- Zn2Mg2CaSrGe4 (C222): HSE (remark: doubtful: it includes the strain energy of another functional's geometry) energy of mixing from SrMgZnGe2 and CaMgZnGe2 in the I-4m2 structure 2.258 meV/atom